* nickel manganese sulfide (NiMn2S4) in No. 227: SevenNet-l3i5 (machine-learned potential) E_f -0.59 eV/atom
* Tl2VCS in No. 187, moments aligned ferromagnetically: DFT (LDA) E_f 0.28 eV/atom